Formula	Symmetry	System	Functional	DOS within ~0.4 eV of E$_{F}$ [states/eV per atom]
In$_{5}$PtBa	P4/mmm, no. 123	neutral barium vacancy (V$_{\mathrm{Ba}}$), supercell size: 28 atoms	HSE	0.343
WMoIrAg	Pmm2	neutral Ag vacancy (next to 4 Ag, 2 Mo and 6 W), 32-atom cell	r²SCAN	0.741